DFT results

Crystal  Space group  Case  Method  Calculated energy band gap [eV]
lanthanum yttrium antimonide (La$_{5}$Y$_{3}$Sb$_{8}$)  R$\bar{3}$m, rhombohedral  under biaxial strain of +1.5% in the (0001) plane  HSE06  0.00